SOGGA run on Au2Cu2In3Sn (No. 25) finished: electronic DOS in a window of about ±0.2 eV centered on the Fermi energy = 0.294 states/eV per atom